Computed values

| compound | case | functional | remark | thermochemical threshold energy at 0 K [eV] |
|---|---|---|---|---|
| gas-phase dissociative ionization e⁻ + Ta(NtBu)Cl → TaCl⁺ + NtBu + 2 e⁻ | - | PBE0-D3(BJ)//ωB97X-D3(BJ) | not checked against measurements | 13.24 |
| the gas-phase dissociative electron attachment e⁻ + AlH2(NEtMe2) → AlH(NEtMe2)⁻ (as loosely held pieces) + H | - | B2GP-PLYP-D3(BJ)//ωB97X-D3(BJ) | not checked against measurements | 2.92 |
| gas-phase dissociative ionization e⁻ + PCl2(NEt2) → PCl(NEt2) + Cl⁺ + 2 e⁻ | - | r²SCAN-D4//ωB97X-D3(BJ) | not checked against measurements | 16.47 |
| gas-phase dissociative ionization e⁻ + SeMe2 → SeMe⁺ + CH3 + 2 e⁻ | - | PBE0-D3(BJ)//ωB97X-D3(BJ) | not checked against measurements | 11.41 |
| the gas-phase dissociative ionization e⁻ + CF3CF2CH3 → CF3CF2CH2 + H⁺ + 2 e⁻ | parent molecule: 1,1,1,2,2-pentafluoropropane | CCSD(T)//ωB97X-D3(BJ) | - | 18.07 |
| gas-phase dissociative ionization e⁻ + PH(NHMe)2 → P(NHMe)2 + H⁺ + 2 e⁻ | - | B2GP-PLYP-D3(BJ)//ωB97X-D3(BJ) | not checked against measurements | 16.78 |
| gas-phase ion-pair formation e⁻ + InMe(OEt) → InMe⁺ + OEt⁻ + e⁻ | - | ωB97M-V//ωB97X-D3(BJ) | not checked against measurements | 7.63 |
| gas-phase dissociative ionization e⁻ + Si(O)Me → SiO⁺ + CH3 + 2 e⁻ | - | PBE0-D3(BJ)//ωB97X-D3(BJ) | not checked against measurements | 12.54 |
| gas-phase dissociative electron attachment e⁻ + SiH2(PMe3) → SiH2⁻ + PMe3 | - | ωB97M-V//ωB97X-D3(BJ) | not checked against measurements | 0.60 |
| gas-phase dissociative ionization e⁻ + SiMe3(vinyl) → SiMe3⁺ + C2H3 + 2 e⁻ | - | ωB97M-V//ωB97X-D3(BJ) | not checked against measurements | 10.41 |
| TiF3 + Cl⁺ + 2e⁻ channel in the electron ionization of gas-phase TiF3Cl | - | ωB97M-V//ωB97X-D3(BJ) | not checked against measurements | 16.88 |
| gas-phase electron-impact dissociative ionization e + HfF4(OH2) → HfF3(OH2)⁺ + F + 2e | - | B2GP-PLYP-D3(BJ)//ωB97X-D3(BJ) | not checked against measurements | 13.13 |